Calculated properties

Crystal  Symmetry  Case  Method  WF [eV]
BaMg2Ge2  I4/mmm  (100) surface, 6.9 Å film  HSE03+SOC  3.53
(110) MgHfPt2Sb2 surface  I-42d  thickness t = 11.1 Å  DFT (LDA)  4.47
Ta5Ru  -  (010) slab, ~14 Å thick ({110} of the parent cubic lattice)  DFT (LDA)  4.94
(010) IrBiP surface  P21/c  thickness t = 9.4 Å  DFT-r2SCAN  4.69